Calculated properties

Task: estimate the PBEsol result for K4ICl3 [Pm-3m, cubic].
Answer: average volume per atom 34.3 Å³ per atom

Q: What does PBE give for the P(C) defect (site 6 of 6) in GeSi5C6 [P3m1, trigonal] (1/24 substitution) (remark: doubtful)?
A: The total magnetization of the cell is 0.166 μB and the maximum site-projected spin moment is 0.005 μB.

Task: estimate the r2SCAN result for Sc3InGaN5 [Cm, monoclinic] (remark: doubtful: it includes the strain energy of another functional's geometry).
Answer: enthalpy of formation -1.27 eV per atom

Task: estimate the PBE result for Nb2MoW3 [P3m1].
Answer: mass density 13.90 g/cm^3, average nearest-neighbor distance ⟨d_NN⟩ 2.777 Å, cell length a 4.548 Å, unit-cell edge length c 5.559 Å, mean interatomic distance between molybdenum and its 8 nearest neighbouring atoms 2.780 Å and mean interatomic distance between tungsten and its 8 nearest neighbouring atoms 2.782 Å

Q: What does PET-OMat-S (machine-learned potential) give for TiCd(100) [P4/nmm, tetragonal] (thickness t = 8.6 Å)?
A: The surface energy γ is 1.09 J/m2.

Task: estimate the r2SCAN result for NaZnSb [P4/nmm, tetragonal].
Answer: enthalpy of formation -0.41 eV per atom

Task: estimate the r2SCAN result for a neutral Ag-on-Al antisite (next to 2 Ag and 10 Al) in AgAl6 [C2/m] (28-atom cell).
Answer: electronic density of states near the Fermi level (within about 0.4 eV) 0.387 states/eV per atom

Q: What does revTPSS give for a free-standing 2D crystal of InGaSe2 [R3m, rhombohedral] (layer number N = 1) (remark: doubtful: it includes the strain energy of another functional's geometry)?
A: The enthalpy of formation is -0.50 eV per atom.

Q: What does PBE+D3(BJ) give for AlInBPAs2 [C2221]?
A: The effective mass of electrons is 0.13 m_e.

Q: What does PBE+D3 give for MgZnO2 [P4/mmm, tetragonal]?
A: The average ε_∞ is 4.336 and the zero-frequency electronic refractive index (directional average) is 2.082.

Task: estimate the MACE-MPA-0 (machine-learned potential) result for the (11-20) surface of delafossite LaCuO2 [R-3m] (7.7 Å film).
Answer: surface energy γ 0.76 J/m2

Q: What does PBE give for a neutral Nb vacancy in TaNbS2Te2 [P-6m2] (24-atom cell, from the pure elements) (remark: doubtful: it includes the strain energy of another functional's geometry)?
A: The defect formation energy is 1.63 eV.

Q: What does r²SCAN+rVV10 give for the Ta(Sn) defect in ilmenite-type MgSnO3 [R-3, rhombohedral] (1/8 substitution) (remark: doubtful: it includes the strain energy of another functional's geometry)?
A: The substitutional energy is -2.00 eV.

Q: What does PBEsol give for hexagonal VSi2(0001) (thickness t = 6.4 Å)?
A: The magnetic moment per atom is 0.29 Bohr magnetons per atom.

Q: What does PBE give for the V(N)^0 defect (next to 1 Al and 5 Sc) in Sc4AlN5 [C2/m, monoclinic] (30-atom cell, μ_i = μ_i(pure element)) (remark: doubtful: it includes the strain energy of another functional's geometry)?
A: The defect formation energy is 3.18 eV.

In experiments on PdTe2 (P-3m1), the formation enthalpy is -75.75 kJ/mol (298.15 K, solution calorimetry).
Q: What does PBE give for PdTe2 [P-3m1, trigonal]?
A: The enthalpy of formation is -0.32 eV per atom.

Task: estimate the rev-vdW-DF2 result for Pb3SiC2 [P3m1, trigonal].
Answer: enthalpy of formation 0.79 eV per atom

Q: What does SevenNet-0 (machine-learned potential) give for a free-standing 2D crystal of GaTe?
A: The average in-plane Young's modulus Y_2D is 47.76 N/m.

Q: What does PBEsol give for YScN2 [C2/m, monoclinic]?
A: The bulk modulus is 184 GPa.

Task: estimate the PBEsol result for D011 NiAl3(010) (thickness t = 7.3 Å).
Answer: average nearest-neighbor distance ⟨d_NN⟩ 2.377 Å, film thickness (nucleus to nucleus) 6.090 Å and closest atom–atom distance 2.326 Å

Task: estimate the LDA result for a sheet of CuSnO2 [P4mm] (1 layer).
Answer: enthalpy of formation -0.91 eV per atom

Task: estimate the PBEsol result for a neutral Al vacancy in wurtzite AlP [P63mc] (36-atom cell) (remark: doubtful: the moment doesn't fit the electron count, so bands are partly filled on this k-mesh).
Answer: total magnetization of the cell 1.5 μB and maximum site-projected spin moment 0.195 μB

Q: What does r²SCAN+D3(BJ) give for the V(Se)^0 defect (next to 3 Mo) in TiMoS2Se2 [P3m1, trigonal] (24 atoms per supercell)?
A: The average outward breathing displacement of the defect's nearest neighbours is -0.026 Å and the largest displacement of a host atom is 0.044 Å.

Q: What does LDA give for LaPdGa3(100) [I-4m2, tetragonal] (thickness t = 6.3 Å)?
A: The average nearest-neighbor distance ⟨d_NN⟩ is 2.605 Å, the film thickness (nucleus to nucleus) is 4.879 Å and the closest atom–atom distance is 2.409 Å.